## loss of one N atom from adsorbed N2O to the Ir(111) surface, leaving NO* and N*, at a chlorine precoverage of 7.8 atoms per nm², lateral cell area: 1.03 nm²
harmonic transition-state theory on rev-vdW-DF2 results
remark: this method missed its lab check on clean surfaces' barriers; the search may have missed a lower arrangement of the layer; an earlier saddle may be higher
log10 of the forward rate constant in s⁻¹ (200 °C): 0.4
log10 of the forward rate constant in s⁻¹ (300 °C): 2.1
log10 of the forward rate constant in s⁻¹ (400 °C): 3.3
log10 of the reaction probability per collision from the gas (300 °C, if the layer doesn't block it): -10.8

## reaction MoH2Cp2* + H* → MoHCp2* + H2* on Mo(110) precovered with 11.4 H per nm², lateral cell area: 1.75 nm²
harmonic transition-state theory on rev-vdW-DF2 results
remark: this method missed its lab check on clean surfaces' barriers; an adsorbate's ring lies on the surface, and has nearly left its metal; an adsorbed state may be short-lived; the barrier may be far too high, as the path may not begin at the reactant's lowest pose; may be too fast, as any rise to the separated fragments isn't counted
log10 of the forward rate constant in s⁻¹ (200 °C, per site at unit coverages): -21.1
log10 of the forward rate constant in s⁻¹ (300 °C, per site at unit coverages): -15.0
log10 of the forward rate constant in s⁻¹ (400 °C, per site at unit coverages): -10.6

## HCOOH* → HCO* + OH* on rhodium(211) with a preadsorbed acac layer of 1.7 acac per nm², 1.78 nm² cell, acac: acetylacetonate
harmonic transition-state theory on RPBE//rev-vdW-DF2 results
log10 of the forward rate constant in s⁻¹ (200 °C): 5.3
log10 of the forward rate constant in s⁻¹ (300 °C): 6.4
log10 of the forward rate constant in s⁻¹ (400 °C): 7.2
log10 of the backward rate constant in s⁻¹ (300 °C, per site at unit coverages): 2.2

## reaction Ru(C6H6)(tmm)* → Ru(cyclo[CCHCHCHCHCH])(tmm)* + H* on Ru(0001) precovered with 10.1 O per nm², 1.59 nm² cell, tmm: trimethylenemethane
harmonic transition-state theory on optB88-vdW//rev-vdW-DF2 results
remark: the same calculation in rev-vdW-DF2 missed its lab check on clean surfaces' barriers; may be too fast, as any rise to the separated fragments isn't counted
log10 of the forward rate constant in s⁻¹ (200 °C): 3.9
log10 of the forward rate constant in s⁻¹ (300 °C): 5.5
log10 of the forward rate constant in s⁻¹ (400 °C): 6.7